Simulation summary

Compound & Symmetry & System & Functional & Remark & Result \\
\hline
BiZnRbF$_6$ & #149 & - & r2SCAN+D3(BJ) & - & electron effective mass 1.10 m_0 \\
Al$_3$Ti$_4$ & #191 & [1$\bar{1}$00]–[0001] shear strain: +3% & DFT (r2SCAN) & without LO-TO splitting & top zone-centre optical mode 502 cm⁻¹ \\
CuNb$_2$ & #11 & cell parameters taken from V$_2$Cu & PET-MAD-S 1.6 (machine-learned potential) & - & frequency of the lowest Γ-point optical mode (negative values denote imaginary frequencies) 115.8 cm⁻¹ \\
NiPdZn5 & P4/mmm & - & DFT (PBEsol) & without LO-TO splitting & top zone-centre optical mode 271 cm⁻¹ \\
tetragonal Hf2SiPTe2 & P-4m2, #115 & - & HSE06+D3(BJ) & - & bulk modulus 70 GPa \\
NdNaSe$_2$ & #166 & - & GAM & - & V/N 30 Å³/atom \\
Ba4Au2CuAgAs4 & Imm2 & - & PET-MAD-S 1.6 (machine-learned potential) & - & formation energy from the elements -1.0 eV/atom \\
Na2LiS3 & Cm & - & DFT (r2SCAN) & - & electron effective mass 0.72 m_0 \\
HfS$_3$ (hafnium trisulphide) & #11 & - & r2SCAN+D3(BJ) & - & V/N 20 Å³/atom \\
AuPtRuV & #47 & biaxial ε$_∥$ = +3%, (100) plane & DFT (r2SCAN) & doubtful; without LO-TO splitting & top zone-centre optical mode 199 cm⁻¹ \\
SnGe2Se6 & C2/m & on the lattice of SnPt2Se6 & rVV10 & without LO-TO splitting & top zone-centre optical mode 233 cm⁻¹ \\
ordered Mg$_{0.5}$Cd$_{0.5}$Se$_{0.5}$S$_{0.5}$ & #109 & - & DFT (PBEsol) & doubtful & electron effective mass 0.26 m_0 \\
SrYRu2Ge2 & P4mm & - & DFT (PBEsol) & - & bulk modulus 63 GPa \\
Al$_2$Y$_6$C & #225 & - & HSEsol & - & computed E$_{gap}$ 0.0 eV \\
Cu$_2$ScBaGe$_2$ & #164 & cell parameters taken from BaYCu$_2$Ge$_2$ & DFT (PBEsol) & - & basal-plane resistivity due to electron-phonon scattering at 300 K 31.84 μΩ cm; phonon-limited resistivity along the c axis at 300 K 66.06 μΩ cm; EPC constant λ 0.358; electronic mean free path ℓ at 300 K 7.496 nm \\
BiTl$_3$Se$_3$ & #160 & - & DFT (r2SCAN) & - & electron effective mass 0.38 m_0 \\
YCaB$_2$O$_6$ & #148 & cell parameters taken from BaYB$_2$O$_6$ & DFT (r2SCAN) & - & average nearest-neighbor distance 1.603 Å; mean distance between the calcium site and the 6 closest atoms 2.590 Å \\
HgPbNa$_2$Cl$_6$ & #146 & +0.75% uniaxial strain parallel to [1$\bar{1}$00] & DFT (PBEsol) & - & V/N 27 Å³/atom \\
Rh2O3(II)-type gallium sesquioxide & - & -1% uniaxial strain parallel to [001] & DFT (PBEsol) & - & strain energy E$_s$ 0.842 meV/atom; uniaxial stress (+ tensile, − compressive) -2.873 GPa \\
SnZnCa & #186 & - & DFT (PBEsol) & without LO-TO splitting & top zone-centre optical mode 223 cm⁻¹ \\
Ag3VTe4 & P-43m & - & DFT (PBEsol) & doubtful & electron effective mass 2.79 m_0 \\
ordered Ge$_{0.25}$Si$_{0.75}$O$_2$ & #65 & - & PET-OMAD-S (machine-learned potential) & without LO-TO splitting & top zone-centre optical mode 888 cm⁻¹ \\
ordered W$_{0.5}$Mo$_{0.5}$ & #227 & - & r2SCAN+SOC & - & V/N 16 Å³/atom \\
GaZn$_2$Mo & #123 & - & vdW-DF2 & - & frequency of the lowest Γ-point optical mode (negative values denote imaginary frequencies) 114.2 cm⁻¹ \\